| crystal | symmetry | method | onset of the high-absorption region (α ≥ 10/μm) [eV] | reflectance at 589 nm [%] | RI at 589 nm | absorption index k at 589 nm | RI at 193 nm | absorption index k at 193 nm |
|---|---|---|---|---|---|---|---|---|
| BeGe₂MgP₄ | C2 | mBJ | 2.822 | 27.68 | 3.220 | 0.007 | 2.032 | 2.551 |